Al5InAs6 (space group P-31m) by r2SCAN meta-GGA → lowest zone-center optical phonon frequency (negative if imaginary) 47.09 1/cm